First-principles data

## triclinic F2 Mg1 O4 V1 Y1 in P-1, nonmagnetic calculation
r2SCAN results
density: 3.68 g/cc
atomization energy per atom: 5.99 eV per atom

## gamma-copper(I) bromide in F-43m
r2SCAN results
bulk modulus B0: 50 GPa
lab value: bulk modulus 39 GPa (zincblende)

## rhombohedral Hg1 K4 P2 in R-3m
HSE06 with spin-orbit coupling results
difference between the direct and fundamental band gaps (HSE06+SOC): 0.05 eV
decrease in the HSE06 bandgap on including SOC: -0.01 eV

## trigonal Fe8 O24 Sc4 Sr1 V2 in P-3m1
r2SCAN+U results
average volume per atom: 12.0 Å³ per atom